Task: estimate the PBE0 result for EuIn2As2 in P63/mmc.
Answer: Debye temperature 251 K

Task: estimate the GGA-PBEsol result for B20 FeGe in P213.
Answer: formation energy -0.18 eV/atom